Computed values

Compound; Symmetry; Case; Method; Remark; Strain-induced change in total energy [meV/atom]
ordered Au2PbP1.5Sb0.5; Cm, no. 8; +2% axial strain along [100] at fixed cross-section; DFT (PBEsol); doubtful; 4.545